r2SCAN+rVV10 run on gamma-Sr2GeSe4 finished: rms displacement of Sr along the a axis at 298 K = 0.151 Å, rms displacement of Sr along the b axis at 298 K = 0.129 Å, Sr c-axis RMS displacement at 298 K = 0.135 Å, rms displacement of Ge along the a axis at 298 K = 0.101 Å, rms displacement of Ge along the b axis at 298 K = 0.108 Å, Ge c-axis RMS displacement at 298 K = 0.099 Å
r2SCAN+U run on Ca(VO)2(PO4)2 (space group No. 43) finished: rms displacement of P along the a axis at 298 K = 0.063 Å, rms displacement of P along the b axis at 298 K = 0.058 Å, P c-axis RMS displacement at 298 K = 0.060 Å, rms displacement of O along the a axis at 298 K = 0.081 Å, rms displacement of O along the b axis at 298 K = 0.083 Å, O c-axis RMS displacement at 298 K = 0.086 Å
r2SCAN+rVV10 run on BaGeAs2 (space group No. 122) finished: Ba c-axis RMS displacement at 298 K = 0.142 Å, √⟨u_⊥c²⟩ of Ba at 298 K = 0.115 Å, Ge c-axis RMS displacement at 298 K = 0.105 Å, √⟨u_⊥c²⟩ of Ge at 298 K = 0.101 Å, As c-axis RMS displacement at 298 K = 0.153 Å, √⟨u_⊥c²⟩ of As at 298 K = 0.101 Å
r²SCAN run on HgGa4As4S (space group No. 160) finished: S c-axis RMS displacement at 298 K = 0.095 Å, √⟨u_⊥c²⟩ of S at 298 K = 0.120 Å
r²SCAN run on CuSeO4 (copper selenate) (space group No. 2) finished: rms displacement of Cu along the a axis at 298 K = 0.105 Å, rms displacement of Cu along the b axis at 298 K = 0.106 Å, Cu c-axis RMS displacement at 298 K = 0.123 Å, rms displacement of Se along the a axis at 298 K = 0.092 Å, rms displacement of Se along the b axis at 298 K = 0.093 Å, Se c-axis RMS displacement at 298 K = 0.113 Å
r2SCAN+rVV10 run on InSn2Se4 (space group No. 122) finished: In c-axis RMS displacement at 298 K = 0.185 Å, √⟨u_⊥c²⟩ of In at 298 K = 0.122 Å, Sn c-axis RMS displacement at 298 K = 0.134 Å, √⟨u_⊥c²⟩ of Sn at 298 K = 0.124 Å, Se c-axis RMS displacement at 298 K = 0.136 Å, √⟨u_⊥c²⟩ of Se at 298 K = 0.123 Å
r²SCAN run on KSn(SO4)F (space group No. 2) finished: rms displacement of K along the a axis at 298 K = 0.138 Å, rms displacement of K along the b axis at 298 K = 0.143 Å, K c-axis RMS displacement at 298 K = 0.155 Å, rms displacement of Sn along the a axis at 298 K = 0.132 Å, rms displacement of Sn along the b axis at 298 K = 0.132 Å, Sn c-axis RMS displacement at 298 K = 0.121 Å
r²SCAN run on PbAlIO6 (space group P312) finished: Pb c-axis RMS displacement at 298 K = 0.092 Å, √⟨u_⊥c²⟩ of Pb at 298 K = 0.098 Å, Al c-axis RMS displacement at 298 K = 0.085 Å, √⟨u_⊥c²⟩ of Al at 298 K = 0.065 Å, I c-axis RMS displacement at 298 K = 0.071 Å, √⟨u_⊥c²⟩ of I at 298 K = 0.056 Å
r2SCAN+U run on AgFe(SeO4)2 (space group C2/m) finished: rms displacement of Fe along the a axis at 298 K = 0.088 Å
r2SCAN+rVV10 run on Sr2SiSe4 (space group No. 40) finished: rms displacement of Se along the a axis at 298 K = 0.116 Å, rms displacement of Se along the b axis at 298 K = 0.118 Å, Se c-axis RMS displacement at 298 K = 0.114 Å
r²SCAN run on Cu2CdSiSe3S (space group No. 8) finished: rms displacement of Si along the a axis at 298 K = 0.090 Å, rms displacement of Si along the b axis at 298 K = 0.090 Å, Si c-axis RMS displacement at 298 K = 0.088 Å, rms displacement of Se along the a axis at 298 K = 0.103 Å, rms displacement of Se along the b axis at 298 K = 0.098 Å, Se c-axis RMS displacement at 298 K = 0.104 Å
r²SCAN run on Ti2O(PO4)2 (space group P-1) finished: rms displacement of Ti along the a axis at 298 K = 0.086 Å, rms displacement of Ti along the b axis at 298 K = 0.085 Å, Ti c-axis RMS displacement at 298 K = 0.082 Å, rms displacement of P along the a axis at 298 K = 0.078 Å, rms displacement of P along the b axis at 298 K = 0.092 Å, P c-axis RMS displacement at 298 K = 0.077 Å
r2SCAN+rVV10 run on GaPSe3S (space group No. 1) finished: rms displacement of Ga along the a axis at 298 K = 0.106 Å, rms displacement of Ga along the b axis at 298 K = 0.108 Å, Ga c-axis RMS displacement at 298 K = 0.105 Å, rms displacement of P along the a axis at 298 K = 0.097 Å, rms displacement of P along the b axis at 298 K = 0.099 Å, P c-axis RMS displacement at 298 K = 0.094 Å
r2SCAN+rVV10 run on Mg2ZnTe3 (space group No. 9) finished: rms displacement of Te along the a axis at 298 K = 0.121 Å, rms displacement of Te along the b axis at 298 K = 0.120 Å, Te c-axis RMS displacement at 298 K = 0.122 Å
r²SCAN run on Ag4HgGe2S7 (space group Cc) finished: rms displacement of Ge along the a axis at 298 K = 0.108 Å, rms displacement of Ge along the b axis at 298 K = 0.110 Å, Ge c-axis RMS displacement at 298 K = 0.111 Å, rms displacement of S along the a axis at 298 K = 0.139 Å, rms displacement of S along the b axis at 298 K = 0.141 Å, S c-axis RMS displacement at 298 K = 0.132 Å
r2SCAN+rVV10 run on MgIn2SnAs4 (space group No. 121) finished: Mg c-axis RMS displacement at 298 K = 0.122 Å, √⟨u_⊥c²⟩ of Mg at 298 K = 0.120 Å, In c-axis RMS displacement at 298 K = 0.114 Å, √⟨u_⊥c²⟩ of In at 298 K = 0.113 Å, Sn c-axis RMS displacement at 298 K = 0.098 Å, √⟨u_⊥c²⟩ of Sn at 298 K = 0.106 Å
r2SCAN+rVV10 run on Ba2LaMnSe5 (space group No. 36) finished: rms displacement of Ba along the a axis at 298 K = 0.099 Å, rms displacement of Ba along the b axis at 298 K = 0.125 Å, Ba c-axis RMS displacement at 298 K = 0.115 Å, rms displacement of La along the a axis at 298 K = 0.091 Å, rms displacement of La along the b axis at 298 K = 0.120 Å, La c-axis RMS displacement at 298 K = 0.112 Å
r2SCAN+rVV10 run on Ag2CdSiTe2Se2 (space group No. 5) finished: rms displacement of Se along the a axis at 298 K = 0.132 Å, rms displacement of Se along the b axis at 298 K = 0.144 Å, Se c-axis RMS displacement at 298 K = 0.143 Å
r²SCAN run on CrO(SeO4) (space group No. 2) finished: rms displacement of Cr along the a axis at 298 K = 0.072 Å, rms displacement of Cr along the b axis at 298 K = 0.072 Å, Cr c-axis RMS displacement at 298 K = 0.053 Å, rms displacement of Se along the a axis at 298 K = 0.066 Å, rms displacement of Se along the b axis at 298 K = 0.066 Å, Se c-axis RMS displacement at 298 K = 0.066 Å
r2SCAN+rVV10 run on Ag2CdSnTe2Se2 (space group Fmm2) finished: rms displacement of Sn along the a axis at 298 K = 0.128 Å, rms displacement of Sn along the b axis at 298 K = 0.127 Å, Sn c-axis RMS displacement at 298 K = 0.126 Å, rms displacement of Te along the a axis at 298 K = 0.196 Å, rms displacement of Te along the b axis at 298 K = 0.135 Å, Te c-axis RMS displacement at 298 K = 0.142 Å
r²SCAN run on Cu2CdGeTe2S2 (space group C2) finished: rms displacement of S along the a axis at 298 K = 0.099 Å, rms displacement of S along the b axis at 298 K = 0.102 Å, S c-axis RMS displacement at 298 K = 0.103 Å
r2SCAN+rVV10 run on Cd2Zn2TeSe3 (space group No. 5) finished: rms displacement of Cd along the a axis at 298 K = 0.140 Å, rms displacement of Cd along the b axis at 298 K = 0.135 Å, Cd c-axis RMS displacement at 298 K = 0.135 Å, rms displacement of Zn along the a axis at 298 K = 0.124 Å, rms displacement of Zn along the b axis at 298 K = 0.127 Å, Zn c-axis RMS displacement at 298 K = 0.127 Å
r2SCAN+rVV10 run on BaAg2SiSe2S2 (space group No. 5) finished: rms displacement of S along the a axis at 298 K = 0.099 Å, rms displacement of S along the b axis at 298 K = 0.121 Å, S c-axis RMS displacement at 298 K = 0.108 Å
r2SCAN+U+rVV10 run on NH4VO(PO4)·H2O (space group No. 4) finished: rms displacement of O along the a axis at 298 K = 0.116 Å, rms displacement of O along the b axis at 298 K = 0.110 Å, O c-axis RMS displacement at 298 K = 0.140 Å
r2SCAN+U run on TiTaV2O6 (space group No. 1) finished: rms displacement of Ti along the a axis at 298 K = 0.064 Å, rms displacement of Ti along the b axis at 298 K = 0.063 Å, Ti c-axis RMS displacement at 298 K = 0.064 Å, rms displacement of Ta along the a axis at 298 K = 0.058 Å, rms displacement of Ta along the b axis at 298 K = 0.058 Å, Ta c-axis RMS displacement at 298 K = 0.056 Å
r2SCAN+U run on Cr2TiO4 (space group No. 141) finished: Cr c-axis RMS displacement at 298 K = 0.125 Å, √⟨u_⊥c²⟩ of Cr at 298 K = 0.072 Å, Ti c-axis RMS displacement at 298 K = 0.106 Å, √⟨u_⊥c²⟩ of Ti at 298 K = 0.066 Å, O c-axis RMS displacement at 298 K = 0.140 Å, √⟨u_⊥c²⟩ of O at 298 K = 0.081 Å
r2SCAN+U+rVV10 run on InSnVF6 (space group No. 1) finished: rms displacement of In along the a axis at 298 K = 0.146 Å, rms displacement of In along the b axis at 298 K = 0.156 Å, In c-axis RMS displacement at 298 K = 0.151 Å, rms displacement of Sn along the a axis at 298 K = 0.144 Å, rms displacement of Sn along the b axis at 298 K = 0.129 Å, Sn c-axis RMS displacement at 298 K = 0.131 Å
r2SCAN+rVV10 run on SnP2Se6 (space group No. 146) finished: Sn c-axis RMS displacement at 298 K = 0.135 Å, √⟨u_⊥c²⟩ of Sn at 298 K = 0.100 Å, P c-axis RMS displacement at 298 K = 0.118 Å, √⟨u_⊥c²⟩ of P at 298 K = 0.095 Å, Se c-axis RMS displacement at 298 K = 0.138 Å, √⟨u_⊥c²⟩ of Se at 298 K = 0.117 Å
r²SCAN run on NaGe3P3 (space group No. 26) finished: rms displacement of Na along the a axis at 298 K = 0.158 Å, rms displacement of Na along the b axis at 298 K = 0.143 Å, Na c-axis RMS displacement at 298 K = 0.168 Å, rms displacement of Ge along the a axis at 298 K = 0.092 Å, rms displacement of Ge along the b axis at 298 K = 0.111 Å, Ge c-axis RMS displacement at 298 K = 0.099 Å
r²SCAN run on BeGeAsP (space group Cc) finished: rms displacement of Be along the a axis at 298 K = 0.088 Å, rms displacement of Be along the b axis at 298 K = 0.088 Å, Be c-axis RMS displacement at 298 K = 0.088 Å, rms displacement of Ge along the a axis at 298 K = 0.075 Å, rms displacement of Ge along the b axis at 298 K = 0.075 Å, Ge c-axis RMS displacement at 298 K = 0.074 Å
r²SCAN run on NbP2O7 (niobium pyrophosphate) (space group No. 4) finished: rms displacement of O along the a axis at 298 K = 0.108 Å, rms displacement of O along the b axis at 298 K = 0.106 Å, O c-axis RMS displacement at 298 K = 0.110 Å
r²SCAN run on SrRh2(P2O7)2 (space group No. 2) finished: rms displacement of P along the a axis at 298 K = 0.064 Å, rms displacement of P along the b axis at 298 K = 0.064 Å, P c-axis RMS displacement at 298 K = 0.069 Å, rms displacement of O along the a axis at 298 K = 0.093 Å, rms displacement of O along the b axis at 298 K = 0.093 Å, O c-axis RMS displacement at 298 K = 0.088 Å